{"compound": "W(110) with a (2×1) overlayer of 0.5 ML O in threefold hollow sites", "system": "bis(ethylcyclopentadienyl)ruthenium adsorbed on a full inhibitor layer of (dimethylamino)trimethylsilane (bound by SiMe3(NMe2) → SiC3H9* + C2H6N*; 1.2 per nm²), less one molecule per cell,, 1.70 nm² supercell", "method": "optB88-vdW//r2SCAN+rVV10", "remark": "not checked against measurements", "molecular adsorption energy (negative if bound) [eV]": -1.33}
{"compound": "aminated monoclinic HfO2(001) surface with 3.8 NH2 and 3.8 OH groups per nm² (all in bridging sites)", "system": "reaction O-H* + MoF6 → O-MoF5* + HF, 1.06 nm² supercell", "method": "HSE06-D3(BJ)//r2SCAN+rVV10", "remark": "r2SCAN+rVV10 missed its lab check on barriers; a lower path may exist; the slab has a lower form", "transition-state energy (relative to the separated reactants) [eV]": -0.50, "largest barrier from a minimum on the path itself [eV]": 0.98}
{"compound": "amorphous MoO3 with 4.1 OH/nm² (model of the native oxide on Mo)", "system": "reaction Ru(tmm)(CO)3 → Ru(tmm)(CO)2* + CO (Ru(tmm)(CO)3 = tricarbonyl(trimethylenemethane)ruthenium) at a full inhibitor layer of 3-hexyne (bound by hexyne + H* → C6H11*; 2.7 per nm²), 1.46 nm² supercell", "method": "rev-vdW-DF2//r2SCAN+rVV10", "remark": "not checked against measurements; an unconfirmed saddle; one patch of a glass that a learned potential made", "shift of the transition-state energy by the inhibitor (inhibited less uninhibited surface, each at its best site) [eV]": 0.69}
{"compound": "TiN (100), bare", "system": "reaction Ru(tmm)(CO)3 → Ru(tmm)(CO)2* + CO* (Ru(tmm)(CO)3 = tricarbonyl(trimethylenemethane)ruthenium) at a full inhibitor layer of pinacolborane (bound by HBpin → HBpin*; 2.2 per nm²), 1.78 nm² supercell", "method": "r2SCAN+rVV10", "remark": "not checked against measurements; from a constrained structure, not a true saddle", "transition-state energy (relative to the separated reactants) [eV]": 0.86, "activation barrier (from the adsorbed state) [eV]": 1.27, "shift of the transition-state energy by the inhibitor (inhibited less uninhibited surface, each at its best site) [eV]": 1.63}
{"compound": "amorphous SiO2 with 4.1 OH per nm²", "system": "dicarbonyl(methylcyclopentadienyl)(nitrosyl)molybdenum adsorbed on a full inhibitor layer of (dimethylamino)trimethylsilane (bound by SiMe3(NMe2) + H* → SiC3H9* + C2H7N; 2.8 per nm²), 1.45 nm² cell", "method": "r2SCAN+rVV10", "remark": "one patch of a glass that a learned potential made; the slab has a lower form", "shortest distance from the molecule's H to an inhibitor's H [Å]": 2.17, "height of the precursor's Mo above the undisturbed layer's top heavy atom [Å]": 2.1, "net Bader charge of the adsorbed molecule [e]": -0.01}
{"compound": "clean Cu(111)", "system": "reaction CoCp(CO)2 → Co(C5H5)(CO)* + CO* (CoCp(CO)2 = dicarbonyl(cyclopentadienyl)cobalt) at a full inhibitor layer of aniline (bound by aniline → C6H6N* + ½ H2; 5.4 per nm²), less one molecule per cell,, 10 Pa gas pressure, 1.48 nm² cell", "method": "transition-state theory on optB88-vdW//r2SCAN+rVV10", "remark": "not checked against measurements; from a constrained structure, not a true saddle; the product can fall back, so it assumes a further step that takes 1 s; the top may be a constrained point on the way into the layer; with estimated vibrations", "log10 of the net rate per site in s⁻¹, ignoring competing reactions (150 °C)": -33.2, "log10 of the net rate per site in s⁻¹, ignoring competing reactions (250 °C)": -29.4, "log10 of the net rate per site in s⁻¹, ignoring competing reactions (350 °C)": -26.8}
{"compound": "bare Ru(0001)", "system": "reaction HfCp(NMe2)3 → Hf(C5H5)(NMe2)2* + NMe2* (HfCp(NMe2)3 = (cyclopentadienyl)tris(dimethylamido)hafnium) at a full inhibitor layer of (dimethylamino)dimethyl(octyl)silane (bound by SiMe2(nOct)(NMe2) → SiC12H28N* + ½ H2; 1.9 per nm²), less one molecule per cell,, 1.57 nm² cell, gas at 10 Pa", "method": "transition-state theory on rev-vdW-DF2//r2SCAN+rVV10", "remark": "not checked against measurements; the inhibitors move aside, over an unknown barrier; the product can fall back, so it assumes a further step that takes 1 s; the reference layer relaxed to a lower form; with estimated vibrations", "log10 of the net rate per site in s⁻¹, ignoring competing reactions (150 °C)": -20.8, "log10 of the net rate per site in s⁻¹, ignoring competing reactions (250 °C)": -20.7, "log10 of the net rate per site in s⁻¹, ignoring competing reactions (350 °C)": -20.7}
{"compound": "4H-SiC(0001), with one H on each top Si atom", "system": "reaction Si-H* + HfCp(NMe2)3 → Si-NMe2* + HfH(C5H5)(NMe2)2 (HfCp(NMe2)3 = (cyclopentadienyl)tris(dimethylamido)hafnium), 0.98 nm² cell", "method": "r2SCAN+rVV10", "remark": "on the hexagonally stacked one of this polytype's two terraces", "length of the new Si-N bond in the product [Å]": 1.73}
{"compound": "non-crystalline Ta2O5 with 4.7 surface OH groups per square nanometer", "system": "reaction C2H5O* + H2 → EtOH + H* at a full inhibitor layer of ethanol (bound by EtOH + OH* → C2H5O* + H2O; 4.7 per nm²), 10 Pa gas pressure, 1.27 nm² cell", "method": "transition-state theory on optB88-vdW//r2SCAN+rVV10", "remark": "r2SCAN+rVV10 missed its lab check on layers' densities and losses; a higher saddle may lie on the way; an unconfirmed saddle; one patch of a glass that a learned potential made; the slab has a lower form; with estimated vibrations", "Arrhenius activation energy of the reaction from the adsorbed state (250 °C) [eV]": 1.27, "log10 of the rate constant of the reaction from the adsorbed state in s⁻¹ (250 °C)": -0.6, "log10 of the reaction probability per collision (250 °C)": -17.7}
{"compound": "wurtzite CoO(0001) with 5.7 bridging OH per nm² (a model of cobalt's native oxide)", "system": "reaction C2H5O* → C2H4O + H* at a full inhibitor layer of ethanol (bound by EtOH + OH* → C2H5O* + H2O; 5.7 per nm²), 1.40 nm² cell", "method": "HSE06-D3(BJ)//r2SCAN+rVV10", "remark": "r2SCAN+rVV10 missed its lab check on layers' densities and losses; an unconfirmed saddle; the saddle may be that of another motion", "activation barrier [eV]": 1.31}
{"compound": "TiC (100), bare", "system": "reaction RuO4 → RuO2* + O* + O*, 1.21 nm² supercell", "method": "RPBE//r2SCAN+rVV10", "remark": "r2SCAN+rVV10 missed its lab check on barriers; a structure isn't fully relaxed; its electronic state is in doubt; the path was followed in a higher electronic state", "activation barrier (from the adsorbed state) [eV]": 1.06, "transition-state energy (relative to the separated reactants) [eV]": -1.02, "largest barrier from a minimum on the path itself [eV]": 1.41}
{"compound": "clean Mo(110)", "system": "reaction MoF6 → MoF4* + F* + F* at a full inhibitor layer of trimethoxy(propyl)silane (bound by Si(nPr)(OMe)3 → SiC5H13O2* + CH2O* + ½ H2; 2.0 per nm²), less one molecule per cell,, 10 Pa gas pressure, 1.54 nm² cell", "method": "transition-state theory on rev-vdW-DF2//r2SCAN+rVV10", "remark": "not checked against measurements; an upper limit; with estimated vibrations", "log10 of the reaction probability per collision (400 °C)": 0.0}
{"compound": "Si(100) (2×1) reconstructed surface with every dimer atom capped by one Cl", "system": "reaction Cl* + Hf(NEtMe)4 → NEtMe* + HfCl(NEtMe)3 (Hf(NEtMe)4 = tetrakis(ethylmethylamido)hafnium), 10 Pa gas pressure, 1.18 nm² cell", "method": "transition-state theory on rev-vdW-DF2//r2SCAN+rVV10", "remark": "this method missed its lab check on sticking probabilities; a lower path may exist; an electron probably moves on adsorption; crowded by its periodic images", "Arrhenius activation energy of the reaction from the adsorbed state (250 °C) [eV]": 1.36, "log10 of the rate constant of the reaction from the adsorbed state in s⁻¹ (250 °C)": -2.7}
{"compound": "Si0.5Ge0.5(100) with Si-OH and Ge-H on every dimer, zigzagging between the two sides of the row", "system": "reaction MoF6 → MoF6* (in which the surface's Si-Ge bond parts), 10 Pa gas pressure, 1.22 nm² cell", "method": "transition-state theory on optB88-vdW//r2SCAN+rVV10", "remark": "r2SCAN+rVV10 missed its lab check on sticking probabilities; a spin crossing wasn't calculated; an electron probably moves on adsorption; its electronic state is in doubt; one random arrangement of the alloy; other bonds change too; the path was followed in a higher electronic state; with estimated vibrations", "log10 of the net rate per site in s⁻¹, ignoring competing reactions (150 °C)": 3.4, "log10 of the net rate per site in s⁻¹, ignoring competing reactions (250 °C)": 3.5, "log10 of the net rate per site in s⁻¹, ignoring competing reactions (350 °C)": 1.9, "log10 of the net rate per site in s⁻¹, ignoring competing reactions (450 °C)": 0.0}
{"compound": "amorphous Al2O3 with 7.2 OH per nm²", "system": "reaction O-[C6H12BO2]* + MoCl5 → O-MoCl4* + [C6H12BO2]Cl at a full inhibitor layer of pinacolborane (bound by HBpin + H* → BC6H12O2* + H2; 2.7 per nm²), less one molecule per cell,, 1.11 nm² cell", "method": "HSE06-D3(BJ)//r2SCAN+rVV10", "remark": "not checked against measurements; one patch of a glass that a learned potential made; the slab has a lower form", "reaction energy (from the separated reactants to the adsorbed products) [eV]": -0.84, "reaction energy (from the separated reactants to the separated products) [eV]": -0.37}
{"compound": "amorphous WO3 with 4.1 OH per nm² (a model of tungsten's native oxide)", "system": "HfCl4 adsorbed on a full inhibitor layer of butylphosphonic acid (bound by BuPO3H2 + OH* → PC4H10O3* + H2O; 1.4 per nm²), less one molecule per cell,, 1.46 nm² cell", "method": "transition-state theory on HSE06-D3(BJ)//r2SCAN+rVV10", "remark": "not checked against measurements; one patch of a glass that a learned potential made; with estimated vibrations", "Arrhenius activation energy of molecular desorption (250 °C) [eV]": 1.25, "log10 of the rate constant of molecular desorption in s⁻¹ (150 °C)": 2.3, "log10 of the rate constant of molecular desorption in s⁻¹ (250 °C)": 5.2, "log10 of the rate constant of molecular desorption in s⁻¹ (350 °C)": 7.1}